According to SevenNet-0 (machine-learned potential), α-SnO (P4/nmm) (remark: doubtful: it includes the strain energy of another functional's geometry) has a relative total energy (Cmc21 phase taken as zero) of -111.1 meV/atom.
At the PET-OMat-S (machine-learned potential) level, TaVO₄ (Cmmm) shows a relative total energy (Cmc21 phase taken as zero) of -121.1 meV/atom.
According to DFT-r2SCAN, nickel arsenide (F-43m) (remark: doubtful: it includes the strain energy of another functional's geometry) has a relative total energy (Cmc21 phase taken as zero) of 329.3 meV/atom.
According to DFT-PBEsol, PdBi (P6₃/mmc) (remark: doubtful) has a relative total energy (Cmc21 phase taken as zero) of 17.91 meV/atom.